Task: estimate the PBE0 result for tetragonal Br5Cs2ITh (No. 107).
Answer: atomic volume 44 Å³ per atom